Simulation summary

HSE predicts that Pt1 Ta1 [P4/mmm, No. 123] has an electronic DOS in a window of about ±0.2 eV centered on the Fermi energy of 0.396 states/eV per atom and a mean Fermi velocity ⟨vF⟩ of 7.869 10⁵ m/s.

TM predicts that Bi1 O2 Y2 [I4/mmm, No. 139] has an electronic DOS in a window of about ±0.2 eV centered on the Fermi energy of 0.122 states/eV per atom.

HSE gives Ta5 V1 [P4/mmm, No. 123] (-1.5% uniaxial strain along [110]) an electronic DOS in a window of about ±0.2 eV centered on the Fermi energy of 1.115 states/eV per atom, a total energy per atom referenced to zero strain of 2.468 meV atom⁻¹ and a uniaxial stress (tension positive) of -2.768 GPa.

TM predicts that Al5 N3 P2 [R3m, No. 160] has an electronic DOS in a window of about ±0.2 eV centered on the Fermi energy of 0.083 states/eV per atom.

HSE predicts that Ga1 Zr3 [Pmmn, No. 59] has an electronic DOS in a window of about ±0.2 eV centered on the Fermi energy of 0.580 states/eV per atom.

TASK predicts that gallium(II) sulfide [P63/mmc, No. 194] (started as NiAs type) has an electronic DOS in a window of about ±0.2 eV centered on the Fermi energy of 0.251 states/eV per atom and a mean Fermi velocity ⟨vF⟩ of 9.225 10⁵ m/s.

r²SCAN predicts that TaNb3Mo4 [Pmm2] has an electronic DOS in a window of about ±0.2 eV centered on the Fermi energy of 0.958 states/eV per atom.

HSE predicts that ZrAgAl [P-6m2] has an electronic DOS in a window of about ±0.2 eV centered on the Fermi energy of 0.434 states/eV per atom and a mean Fermi velocity ⟨vF⟩ of 5.226 10⁵ m/s.

GGA-PBEsol gives Al3 B2 P4 Sb1 [R3m, No. 160] an electronic DOS in a window of about ±0.2 eV centered on the Fermi energy of 0.177 states/eV per atom.

HSE predicts that Cr7 Mo1 [I4/mmm, No. 139] (+2% biaxial strain in the (001) plane, other dimensions held) has an electronic DOS in a window of about ±0.2 eV centered on the Fermi energy of 0.356 states/eV per atom, a total energy per atom referenced to zero strain of 20.09 meV atom⁻¹ and a mean in-plane stress σ∥ (positive = tensile) of 13.06 GPa.

DFT-LDA gives Ag1 Co1 Te4 [P2/m, No. 10] an electronic DOS in a window of about ±0.2 eV centered on the Fermi energy of 0.483 states/eV per atom.

GGA-PBEsol predicts that SnFe3Ge2 [P6/mmm] (-1.5% uniaxial strain along [11-20], other dimensions held) has an electronic DOS in a window of about ±0.2 eV centered on the Fermi energy of 1.023 states/eV per atom, a spin polarization P close to the Fermi level of -66.44 %, a largest local magnetic moment (spin contribution) of 1.248 μB, a total energy per atom referenced to zero strain of 2.855 meV atom⁻¹ and a uniaxial stress (tension positive) of -4.379 GPa.

PBEsol+SOC predicts that TiMo3Ru4 [P-6m2] has an electronic DOS in a window of about ±0.2 eV centered on the Fermi energy of 1.100 states/eV per atom.

revTPSS gives Cu1 Hf1 Ir2 [I4/mmm, No. 139] (on the lattice of TaIr2Cu) an electronic DOS in a window of about ±0.2 eV centered on the Fermi energy of 0.704 states/eV per atom and a mean Fermi velocity ⟨vF⟩ of 3.991 10⁵ m/s.

GGA-PBEsol gives Au1 Sn1 [Cmcm, No. 63] an electronic DOS in a window of about ±0.2 eV centered on the Fermi energy of 0.456 states/eV per atom, a mean Fermi velocity ⟨vF⟩ of 10.06 10⁵ m/s, a Drude plasma energy ħω_p averaged over directions of 8.471 eV, a direction-averaged ρλ of 7.992 10⁻¹⁶ Ω m² and a structural energy difference relative to the P63/mmc form of 28.35 meV atom⁻¹.

rSCAN gives Mo1 Ti1 V2 [F-43m, No. 216] an electronic DOS in a window of about ±0.2 eV centered on the Fermi energy of 1.730 states/eV per atom and a mean Fermi velocity ⟨vF⟩ of 3.652 10⁵ m/s.

GGA-PBEsol predicts that Ag1 Nb8 [I4/mmm, No. 139] (-0.5% biaxial strain in the (001) plane) has an electronic DOS in a window of about ±0.2 eV centered on the Fermi energy of 0.948 states/eV per atom, a total energy per atom referenced to zero strain of 0.657 meV atom⁻¹ and a mean in-plane stress σ∥ (positive = tensile) of -1.288 GPa.

r2SCAN+rVV10 gives C1 O1 Zr2 [R-3m, No. 166] (at 2 GPa) an electronic DOS in a window of about ±0.2 eV centered on the Fermi energy of 0.279 states/eV per atom, a mean Fermi velocity ⟨vF⟩ of 6.802 10⁵ m/s, a Drude plasma energy ħω_p averaged over directions of 5.991 eV, an unscreened plasma energy in the basal plane of 6.855 eV, a free-carrier plasma energy in the c direction of 3.702 eV and a direction-averaged ρλ of 11.93 10⁻¹⁶ Ω m².

rMS-RPBEl gives TiNiSi [P4/nmm] (on the lattice of ZrNiSi) an electronic DOS in a window of about ±0.2 eV centered on the Fermi energy of 0.603 states/eV per atom.

GGA-PBEsol predicts that Ga1 Hf1 Ni1 Pd1 [F-43m, No. 216] has an electronic DOS in a window of about ±0.2 eV centered on the Fermi energy of 0.635 states/eV per atom, a mean Fermi velocity ⟨vF⟩ of 3.991 10⁵ m/s, a Drude plasma energy ħω_p averaged over directions of 4.399 eV and a direction-averaged ρλ of 10.88 10⁻¹⁶ Ω m².

HISS gives V4 W1 Zr1 [F-43m, No. 216] (at 9 GPa) an electronic DOS in a window of about ±0.2 eV centered on the Fermi energy of 0.914 states/eV per atom.

r²SCAN gives Co1 Fe2 [I4/mmm, No. 139] an electronic DOS in a window of about ±0.2 eV centered on the Fermi energy of 0.345 states/eV per atom, a mean Fermi velocity ⟨vF⟩ of 6.093 10⁵ m/s, a spin polarization P close to the Fermi level of -18.61 % and a largest local magnetic moment (spin contribution) of 2.936 μB.

GGA-PBEsol predicts that Au1 Ti3 [P4/mmm, No. 123] (+1% biaxial strain in the (001) plane) has an electronic DOS in a window of about ±0.2 eV centered on the Fermi energy of 0.979 states/eV per atom, a mean Fermi velocity ⟨vF⟩ of 2.137 10⁵ m/s, a total energy per atom referenced to zero strain of 0.462 meV atom⁻¹ and a mean in-plane stress σ∥ (positive = tensile) of 0.507 GPa.

GGA-PBEsol gives C1 Cu1 Rh2 Y1 [P4/mmm, No. 123] an electronic DOS in a window of about ±0.2 eV centered on the Fermi energy of 0.661 states/eV per atom, a Voigt–Reuss–Hill shear modulus of 41.49 GPa, a Young's modulus (Voigt–Reuss–Hill average) of 116.0 GPa, an elastic stiffness c11 of 303.2 GPa, an elastic stiffness c12 of 162.7 GPa and an elastic stiffness c13 of 145.1 GPa.